WMo2Se6 (P3m1) | r2SCAN+rVV10 | electron effective mass: 0.74 m_e
zirconium(IV) sulfide (ZrS$_2$) (No. 194) | r2SCAN+rVV10 | electron effective mass: 0.59 m_e
C$_{12}$H$_{19}$N$_3$O$_2$ (No. 2) | r2SCAN+rVV10 | electron effective mass: 8.10 m_e
Rb2PbNiF6 (Fm-3m) | r2SCAN+U | electron effective mass: 2.60 m_e
Cs$_2$Pd$_3$S$_4$ (No. 194) | r2SCAN+rVV10 | electron effective mass: 1.20 m_e
Fr$_2$Rb$_2$OAt$_2$ (No. 139) | r2SCAN+rVV10 | electron effective mass: 0.28 m_e
CsBaMoF$_6$ (No. 74) | r2SCAN+U | electron effective mass: 1.20 m_e
GdTbAg$_2$Te$_4$ (No. 35) | r2SCAN+rVV10 | electron effective mass: 0.58 m_e
BaNiMo$_2$O$_8$ (No. 148) | r2SCAN+U | electron effective mass: 8.60 m_e
K$_2$AuI (No. 11) | r2SCAN+rVV10 | electron effective mass: 0.54 m_e
AgCuNp2O8 (P-1) | DFT-r2SCAN | electron effective mass: 7.10 m_e
Rb$_3$Ca$_2$PbF$_9$ (No. 164) | DFT-r2SCAN | electron effective mass: 1.60 m_e
BGGSe (BaGa$_2$GeSe$_6$) (No. 15) | r2SCAN+rVV10 | electron effective mass: 0.84 m_e
Cu$_2$CrSe$_4$ (No. 111) | r2SCAN+rVV10 | electron effective mass: 2.40 m_e
CrAsTe (No. 198) | DFT-r2SCAN | electron effective mass: 1.50 m_e
Ba$_2$RhNbO$_6$ (No. 225) | DFT-r2SCAN | electron effective mass: 0.43 m_e
ordered Cd$_{0.5}$Zn$_{0.5}$GeAs$_2$ (No. 82) | DFT-r2SCAN | electron effective mass: 0.04 m_e
MnCrF4 (P21/c) | r2SCAN+U | electron effective mass: 0.89 m_e
rooseveltite (bismuth(III) arsenate) | DFT-r2SCAN | electron effective mass: 0.72 m_e
Tl2PbI2Cl2 (I4/mmm) | r2SCAN+rVV10 | electron effective mass: 0.52 m_e
Li$_3$Mg$_2$MoO$_6$ (No. 12) | r2SCAN+U | electron effective mass: 5.10 m_e
C6H8ClN3O2 (P21/c) | r2SCAN+rVV10 | electron effective mass: 23.00 m_e
C$_{14}$H$_{12}$Br$_2$O$_2$ (No. 2) | r2SCAN+rVV10 | electron effective mass: 17.00 m_e
Ruddlesden–Popper Li$_2$La$_2$Ti$_3$O$_{10}$ | DFT-r2SCAN | electron effective mass: 0.67 m_e